Computed values

| Formula | Case | Method | Remark | Bader charge on Ga [e] | Total ligand charge by Bader partitioning [e] | Δz of the Ga atom (positive outward) [Å] | Shortest Ga-surface bond distance, d_min [Å] | Residual coordination number of the Ga atom to the surface |
|---|---|---|---|---|---|---|---|---|
| bare β-Ga2O3(010) | top Ga atom (originally bonded to 3 O) carrying 3 Cl and 1 THF (the surface has 3 H on its O atoms), 1.37 nm² cell | r²SCAN+rVV10 | a state may be metastable; the surface is metastable, as it has a lower form | 1.90 | -1.79 | 1.89 | 1.82 | 2 |